Computed values

We ran r2SCAN on HSE06 geometries on a pair made of a substitutional Al impurity at the Hf site and a substitutional W impurity at the Hf site in ZrHfO4 [Pc, No. 7] (polar orthorhombic phase, Hf and Zr in alternate (001) planes, charge -1, spin 1, about C1 symmetry, nucleus: Zr with 7 O at 2.09 to 2.29 Å, 3.38 Å from the atom with the most spin) (remark: hardly checked against measurements for such a metal; the isotropic part is numerically unsure by about 3 MHz; the isotropic part lacks core polarization; in a test radical the isotropic part was over 25% off the all-electron value) and found that its isotropic ⁹¹Zr hyperfine coupling a is -5.53 MHz. We ran PBEsol on HSE06 geometries on a pair made of a substitutional Si impurity at the Zr site and a substitutional Si impurity at the Zr site in monoclinic ZrO2 [P2_1/c, No. 14] (charge -1, spin 1/2, about C1 symmetry, nucleus: Zr with 7 O at 2.02 to 2.29 Å, 3.26 Å from the atom with the most spin) (remark: hardly checked against measurements for such a metal; this charge is never the stable one; much of the isotropic part may be the PAW potential's error; the isotropic part is numerically unsure by about 3 MHz; the orbital term is left out, and may be large; the isotropic part lacks core polarization) and found that its isotropic ⁹¹Zr hyperfine coupling a is 14.4 MHz.